Simulation summary

ωB97M-V/SMD//B3LYP-D4 with no outer waters predicts that [WO2(C9H6NO)(OH)2]− in water (distorted octahedral, singlet, ligand bound by 1 phenolic O and 1 ring N; ligand, in any protonation state: 8-hydroxyquinolinate) has a W IAO atomic charge of 2.03 e, an intrinsic atomic orbital charge on the 8-hydroxyquinolinate ligand of -0.49 e, an average oxo ligand charge (IAO) of -0.78 e, a mean IAO charge of the hydroxo ligands of -0.49 e and a most positive H atomic charge (IAO) of 0.396 e. ωB97M-V/SMD//B3LYP-D4 with no outer waters predicts that [WOF2(OH)3]²⁻ dissolved in water (S = 1/2 state in an octahedral environment) has a W IAO atomic charge of 1.95 e, an average IAO charge per F ligand of -0.70 e, an oxo oxygen partial charge from intrinsic atomic orbital analysis of -0.83 e, a mean IAO charge of the hydroxo ligands of -0.57 e, a most positive H atomic charge (IAO) of 0.381 e and a W atomic spin density of 0.95.